Formula  Symmetry  Case  Theory  Lowest ω$_{opt}$(Γ) (< 0 if imaginary) [cm^-1]
C24H12Cl4N4O2S8  P-1  at 2 GPa  rVV10  48.77